Al2PAs (R3m, No. 160) by DFT-LDA → CBM effective mass 0.31 m_0
InGa2As2Sb (P3m1), (11-20) surface, 8.5 Å film by GGA-PBE → conduction band minimum below the vacuum level 3.97 eV
c-silicon by Tersoff (force field) → Hill shear modulus 51.67 GPa, Young's modulus (Voigt–Reuss–Hill average) 131.8 GPa, C11 142.5 GPa, C12 75.38 GPa, C44 69.01 GPa, Voigt-Reuss-Hill Poisson ratio ν_VRH 0.275 [observed: shear modulus = 66.2 GPa, Young's modulus = 161 GPa (polycrystal, approximate value), C11 = 167 GPa, C12 = 64 GPa (cubic, single crystal, 298 K), C44 = 79.6 GPa (cubic, single crystal, 298 K), Poisson's ratio = 0.23 (polycrystal)]
titanium vanadium silicide Ti3V2Si3 (P6_3/mcm, No. 193), W substitutional on vanadium, 1 in 8 by GGA-PBE (remark: doubtful: it includes the strain energy of another functional's geometry) → ΔE_sub 0.59 eV
reidite (zirconium orthosilicate), (001) surface, 5.3 Å film by GGA-PBE → conduction band minimum below the vacuum level 3.30 eV
AlN (aluminum nitride) (P-6m2, No. 187), 2D sheet, 4 layers by rVV10 (remark: doubtful) → conduction band minimum below the vacuum level 3.46 eV [observed: AlN (phase not stated): electron affinity = 1.9 eV (clean surface, approximate)]
anatase TiO2 (I41/amd), (110) surface, 5.3 Å film by GGA-PBEsol → nearest-neighbor distance averaged over all atoms 1.807 Å, film thickness (nucleus to nucleus) 4.349 Å, shortest interatomic distance 1.781 Å
Ga4AlAs2Sb3 (R3m, No. 160), neutral Al-on-Sb antisite defect (site 3 of 3), 30-atom cell by GGA-PBE → mean outward displacement of first-shell atoms from the defect site -0.129 Å, max. displacement of host atoms 0.146 Å
hafnium zirconium nitride Hf5ZrN4 (Pm, No. 6) by rSCAN (remark: doubtful: it includes the strain energy of another functional's geometry) → heat of formation -1.70 eV atom⁻¹
Mn-Fe-Co-Ni compound MnFeCo3Ni3 (P4mm, No. 99), Pd substitutional on Ni (next to 4 Co, 4 Fe and 4 Ni), 16.7% Pd by LAK → near-Fermi-level density of states (DOS, window half-width ≈ 0.4 eV) 0.617 states/eV per atom, spin polarisation of the electronic states near the Fermi level -60.09 %, net spin magnetisation per cell 28.1 μ_B, largest local spin magnetic moment μ_spin 3.569 μ_B
FeCo2 (P-3m1), (0001) surface, 6.1 Å film by PBE+D2 → workfunction 4.95 eV
pyrite-type palladium diselenide, (100) surface, 9.3 Å film by DFT-LDA → nearest-neighbor distance averaged over all atoms 2.439 Å, film thickness (nucleus to nucleus) 7.657 Å, shortest interatomic distance 2.382 Å
GeSSe (P3m1, No. 156), 2D sheet, 3 layers by PET-OMat-S+D3(BJ) (machine-learned potential) → cleavage energy 0.35 J/m^2
magnesium cadmium zinc telluride MgCdZnTe3 (P3m1, No. 156), In substitutional on Zn, 1 in 4 by r²SCAN (remark: doubtful: the moment doesn't fit the electron count, so bands are partly filled on this k-mesh) → calculated widest band gap in the vicinity of the Fermi level 0.849 eV, calculated E_LUMO − E_HOMO 0.000 eV
BaNi2Al9 (P6/mmm) by GGA-PBE → calculated band-gap energy 0.00 eV
CuFeOSe (P3m1, No. 156), (11-20) surface, 7.0 Å film by r²SCAN (remark: not the ground state) → net magnetization 1.00 μB/atom
TaNb2CN2 (Immm, No. 71) by DFT-LDA → volume 10.5 Å³ per atom
r-BN (R3m) by rev-vdW-DF2 → CBM effective mass 0.51 m_0
beta-beryllia, (001) surface, 12.1 Å film by PBE+D3 (remark: doubtful: it includes the strain energy of another functional's geometry) → surface energy per unit area 2.12 J/m^2
ZrSiTe (zirconium silicon telluride) (P4/nmm, No. 129), P substitutional on Te, 1 in 16 by r2SCAN+rVV10 → calculated E_LUMO − E_HOMO 0.000 eV
hafnium titanium nitride HfTi3N4 (C2/m, No. 12), (010) surface, 6.1 Å film by PET-OMAD-S (machine-learned potential) → surface energy per unit area 3.00 J/m^2
ZnTe (zinc telluride) (P6_422, No. 181), (11-20) surface, 7.8 Å film by GGA-PBE → calculated band-gap energy 0.61 eV [observed: bulk ZnTe (F-43m): band gap = 2.3 eV (300 K)]
tungsten molybdenum silicide W2MoSi6 (C222, No. 21), neutral Mo-on-Si antisite defect (next to 3 Mo, 5 Si and 2 W), 36-atom cell by GGA-PBEsol → mean outward displacement of first-shell atoms from the defect site 0.019 Å, max. displacement of host atoms 0.072 Å
molybdic oxide-II by SCAN (remark: doubtful: it includes the strain energy of another functional's geometry) → heat of formation -2.10 eV atom⁻¹ [observed: MoO3 (Pnma): formation enthalpy = -746.1 kJ/mol (298 K)]
tungsten molybdenum silicide WMoSi4 (P2, No. 3) by r²SCAN → heat of formation -0.33 eV atom⁻¹
stishovite (silicon dioxide), neutral Si vacancy, 24-atom cell, O-rich by revPBE+D3(BJ) (remark: doubtful: it includes the strain energy of another functional's geometry) → E_f 6.00 eV
W2Mo2S5Se3 (Cm, No. 8), 2D sheet, 1 layer by HSE06@PBE → calculated minimum direct band gap 2.300 eV
TiAl (titanium aluminide) (C2/m, No. 12), Mg substitutional on Ti, 1 in 18 by GGA-PBEsol → ΔE_sub 0.97 eV
Fe2TeSe (R-3m), (11-20) surface, 5.5 Å film by GGA-PBEsol (remark: doubtful) → surface energy per unit area 0.86 J/m^2
Sr2CuO3 (Immm) by GGA-PBEsol (remark: doubtful: it includes the strain energy of another functional's geometry) → heat of formation -2.29 eV atom⁻¹
Eu4Se3S (Pm-3m, No. 221) by GGA-PBEsol → heat of formation -2.12 eV atom⁻¹
tin platinum selenide Sn3PtSe8 (C2/m, No. 12), 2D sheet, 1 layer by HSE06@PBE → calculated band-gap energy 1.45 eV